Computed values

- cubic Cs3AlF6 (Fm-3m), (110) surface, 13.0 Å film: LDA ionization energy 6.72 eV
- anatase-type SnO2 (I4_1/amd): r2SCAN (remark: doubtful: it includes the strain energy of another functional's geometry) ΔEf -1.87 eV per atom; vs experimental value: SnO2 (rutile, P42/mnm): formation enthalpy -138.8 kcal/mol